{"compound": "interstitial H in amorphous In-Si-Zn-O with an In:Si:Zn atomic ratio of 3:1:2", "system": "independent structural model 2 with 145 atoms", "method": "r²SCAN", "remark": "a learned potential made the glass; not checked against measurements", "average relative energy across all O sites, with the most stable configuration found as zero, charge +1 [eV]": 0.93, "standard deviation of the O-site energies, all sites, +1 charge state [eV]": 0.45}